Computed values

With optB88-vdW+SOC, we obtain for MgNi3S4 (P-43m) an electronic density of states near the Fermi level (within about 0.2 eV) of 0.841 states/eV per atom.
Calculations on CaScZn₄ (Pmmm) (+1% biaxial strain parallel to (001)) with r²SCAN+D3(BJ) yield a calculated E_gap of 0.00 eV.